Calculated properties

Calculations on an isolated neutral Rb–Y atom pair (lowest-energy electronic solution found, head-on encounter, energy as E_CM) with scalar-relativistic MP2 (remark: not checked against measurements) yield a distance of closest approach (at 1000 eV) of 0.636 Å.
Calculations on an isolated pair of neutral Cs and Ta atoms (lowest electronic state found, head-on collision, by centre-of-mass energy) with scalar-relativistic MP2 (remark: not checked against measurements) yield a distance of closest approach (at 300 eV) of 1.014 Å.
Calculations on an isolated neutral Sb–Cs atom pair (lowest-energy electronic solution found, head-on encounter, energy as E_CM) with scalar-relativistic ωB97M-V (remark: not checked against measurements) yield a distance of closest approach (at 1 eV) of 2.471 Å, a distance of closest approach (at 3 eV) of 2.245 Å, a distance of closest approach (at 10 eV) of 1.950 Å, a distance of closest approach (at 30 eV) of 1.653 Å, a distance of closest approach (at 100 eV) of 1.312 Å and a distance of closest approach (at 300 eV) of 1.022 Å.
With scalar-relativistic r2SCAN, we obtain for an isolated pair of neutral O and Sn atoms (lowest electronic state found, head-on collision, by centre-of-mass energy) (remark: not checked against measurements) a distance of closest approach (at 1 eV) of 1.422 Å, a distance of closest approach (at 3 eV) of 1.384 Å, a distance of closest approach (at 10 eV) of 1.289 Å, a distance of closest approach (at 30 eV) of 1.140 Å, a distance of closest approach (at 100 eV) of 0.904 Å and a distance of closest approach (at 300 eV) of 0.678 Å.
Calculations on an isolated neutral Be–Ga atom pair (lowest-energy electronic solution found, head-on encounter, energy as E_CM) with scalar-relativistic Hartree-Fock (remark: not checked against measurements) yield a distance of closest approach (at 1000 eV) of 0.3023 Å and a distance of closest approach (at 3000 eV) of 0.1835 Å.
With scalar-relativistic Hartree-Fock, we obtain for an isolated neutral O–F atom pair (lowest-energy electronic solution found, head-on encounter, energy as E_CM) (remark: not checked against measurements; the basis may hold a barely bound electron too tightly) a distance of closest approach (at 30 eV) of 0.776 Å.
With scalar-relativistic Hartree-Fock, we obtain for an isolated neutral Ti–Zr atom pair (lowest-energy electronic solution found, head-on encounter, energy as E_CM) (remark: not checked against measurements) a distance of closest approach (at 10 eV) of 1.598 Å, a distance of closest approach (at 30 eV) of 1.328 Å, a distance of closest approach (at 100 eV) of 1.047 Å, a distance of closest approach (at 300 eV) of 0.811 Å, a distance of closest approach (at 1000 eV) of 0.575 Å and a distance of closest approach (at 3000 eV) of 0.3941 Å.
With scalar-relativistic ωB97M-V, we obtain for an isolated neutral Ne–Sn atom pair (lowest-energy electronic solution found, head-on encounter, energy as E_CM) (remark: not checked against measurements) a distance of closest approach (at 1 eV) of 2.049 Å, a distance of closest approach (at 3 eV) of 1.772 Å, a distance of closest approach (at 10 eV) of 1.480 Å, a distance of closest approach (at 30 eV) of 1.233 Å, a distance of closest approach (at 100 eV) of 0.975 Å and a distance of closest approach (at 300 eV) of 0.725 Å.
With scalar-relativistic MP2, we obtain for an isolated pair of neutral Al and Cd atoms (lowest electronic state found, head-on collision, by centre-of-mass energy) (remark: not checked against measurements) a distance of closest approach (at 1000 eV) of 0.528 Å and a distance of closest approach (at 3000 eV) of 0.3575 Å.
With scalar-relativistic CCSD(T), we obtain for an isolated neutral C–Cl atom pair (lowest-energy electronic solution found, head-on encounter, energy as E_CM) (remark: not checked against measurements) a distance of closest approach (at 1 eV) of 1.237 Å, a distance of closest approach (at 3 eV) of 1.191 Å, a distance of closest approach (at 10 eV) of 1.086 Å, a distance of closest approach (at 30 eV) of 0.937 Å, a distance of closest approach (at 100 eV) of 0.728 Å and a distance of closest approach (at 300 eV) of 0.4952 Å.
Calculations on an isolated neutral Se–Hg atom pair (lowest-energy electronic solution found, head-on encounter, energy as E_CM) with scalar-relativistic r2SCAN (remark: not checked against measurements) yield a distance of closest approach (at 1 eV) of 2.006 Å, a distance of closest approach (at 3 eV) of 1.872 Å, a distance of closest approach (at 10 eV) of 1.667 Å, a distance of closest approach (at 30 eV) of 1.440 Å, a distance of closest approach (at 100 eV) of 1.175 Å and a distance of closest approach (at 300 eV) of 0.941 Å.
With scalar-relativistic MP2, we obtain for an isolated neutral B–Ca atom pair (lowest-energy electronic solution found, head-on encounter, energy as E_CM) (remark: not checked against measurements) a distance of closest approach (at 1 eV) of 1.859 Å, a distance of closest approach (at 3 eV) of 1.644 Å, a distance of closest approach (at 10 eV) of 1.257 Å, a distance of closest approach (at 30 eV) of 0.976 Å, a distance of closest approach (at 100 eV) of 0.726 Å and a distance of closest approach (at 300 eV) of 0.4943 Å.
With scalar-relativistic Hartree-Fock, we obtain for an isolated neutral Ba–Au atom pair (lowest-energy electronic solution found, head-on encounter, energy as E_CM) (remark: not checked against measurements) a distance of closest approach (at 1 eV) of 2.273 Å, a distance of closest approach (at 3 eV) of 2.128 Å, a distance of closest approach (at 10 eV) of 1.854 Å, a distance of closest approach (at 30 eV) of 1.583 Å, a distance of closest approach (at 100 eV) of 1.291 Å and a distance of closest approach (at 300 eV) of 1.042 Å.
Calculations on a homonuclear pair of neutral niobium atoms in isolation (lowest-energy electronic solution found, head-on encounter, energy as E_CM) with scalar-relativistic PBE0 (remark: not checked against measurements) yield a distance of closest approach (at 1 eV) of 1.653 Å, a distance of closest approach (at 3 eV) of 1.602 Å, a distance of closest approach (at 10 eV) of 1.490 Å, a distance of closest approach (at 30 eV) of 1.334 Å, a distance of closest approach (at 100 eV) of 1.116 Å and a distance of closest approach (at 300 eV) of 0.902 Å.
With scalar-relativistic MP2, we obtain for an isolated neutral Be–Os atom pair (lowest-energy electronic solution found, head-on encounter, energy as E_CM) (remark: not checked against measurements) a distance of closest approach (at 300 eV) of 0.580 Å, a distance of closest approach (at 1000 eV) of 0.3888 Å and a distance of closest approach (at 3000 eV) of 0.2491 Å.
Calculations on an isolated neutral Lu–Ir atom pair (lowest-energy electronic solution found, head-on encounter, energy as E_CM) with scalar-relativistic MP2 (remark: not checked against measurements; lacks spin-orbit coupling, which matters here; less sure, as one determinant describes the pair poorly) yield a distance of closest approach (at 100 eV) of 1.186 Å.
With scalar-relativistic LDA, we obtain for an isolated neutral Ti–Tl atom pair (lowest-energy electronic solution found, head-on encounter, energy as E_CM) (remark: not checked against measurements) a distance of closest approach (at 300 eV) of 0.882 Å, a distance of closest approach (at 1000 eV) of 0.647 Å and a distance of closest approach (at 3000 eV) of 0.461 Å.
Calculations on a homonuclear pair of neutral tantalum atoms in isolation (lowest-energy electronic solution found, head-on encounter, energy as E_CM) with scalar-relativistic ωB97M-V (remark: not checked against measurements; lacks spin-orbit coupling, which matters here) yield a distance of closest approach (at 1 eV) of 1.805 Å, a distance of closest approach (at 3 eV) of 1.731 Å, a distance of closest approach (at 10 eV) of 1.593 Å, a distance of closest approach (at 30 eV) of 1.410 Å and a distance of closest approach (at 100 eV) of 1.183 Å.
Calculations on an isolated neutral B–In atom pair (lowest-energy electronic solution found, head-on encounter, energy as E_CM) with scalar-relativistic CCSD(T) (remark: not checked against measurements) yield a distance of closest approach (at 1000 eV) of 0.3954 Å and a distance of closest approach (at 3000 eV) of 0.251 Å.
Calculations on an isolated neutral Cl–Au atom pair (lowest-energy electronic solution found, head-on encounter, energy as E_CM) with scalar-relativistic ωB97M-V (remark: not checked against measurements) yield a distance of closest approach (at 1 eV) of 1.744 Å, a distance of closest approach (at 3 eV) of 1.674 Å, a distance of closest approach (at 10 eV) of 1.527 Å, a distance of closest approach (at 30 eV) of 1.327 Å, a distance of closest approach (at 100 eV) of 1.070 Å and a distance of closest approach (at 300 eV) of 0.843 Å.
Calculations on an isolated neutral Ni–Pb atom pair (lowest-energy electronic solution found, head-on encounter, energy as E_CM) with scalar-relativistic MP2 (remark: not checked against measurements; lacks spin-orbit coupling, which matters here) yield a distance of closest approach (at 300 eV) of 0.903 Å.
With scalar-relativistic PBE0, we obtain for an isolated neutral F–Cu atom pair (lowest-energy electronic solution found, head-on encounter, energy as E_CM) (remark: not checked against measurements) a distance of closest approach (at 1000 eV) of 0.3984 Å and a distance of closest approach (at 3000 eV) of 0.2561 Å.
With scalar-relativistic MP2, we obtain for an isolated pair of neutral Zr and Re atoms (lowest electronic state found, head-on collision, by centre-of-mass energy) (remark: not checked against measurements) a distance of closest approach (at 300 eV) of 0.939 Å and a distance of closest approach (at 1000 eV) of 0.706 Å.
With scalar-relativistic MP2, we obtain for an isolated neutral Xe–Re atom pair (lowest-energy electronic solution found, head-on encounter, energy as E_CM) (remark: not checked against measurements) a distance of closest approach (at 300 eV) of 1.023 Å, a distance of closest approach (at 1000 eV) of 0.761 Å and a distance of closest approach (at 3000 eV) of 0.560 Å.